Calculated properties

We ran PBEsol+DMFT on Fe3Co4Ge (P4/mmm) (at 8 GPa) and found that its maximum long-time d-shell magnetic moment in the paramagnetic phase is 2.487 Bohr magnetons and its max. instantaneous d moment is 2.722 Bohr magnetons.
We ran PBEsol+DMFT on ordered Ti0.25Hf0.25Zr0.5 (P4/mmm) (on the lattice of ScHfZr2) and found that its maximum long-time d-shell magnetic moment in the paramagnetic phase is 0.312 Bohr magnetons, its max. instantaneous d moment is 1.665 Bohr magnetons and its quasiparticle mass renormalization is 1.105.
When Mn3WB8 (Fmmm) is calculated with PBEsol+DMFT, the maximum long-time d-shell magnetic moment in the paramagnetic phase is 2.624 Bohr magnetons and the max. instantaneous d moment is 3.034 Bohr magnetons.
When K2TiRuO6 (Amm2) is calculated with PBEsol+DMFT, the maximum long-time d-shell magnetic moment in the paramagnetic phase is 0.301 Bohr magnetons, the max. instantaneous d moment is 1.690 Bohr magnetons and the quasiparticle mass renormalization is 1.285.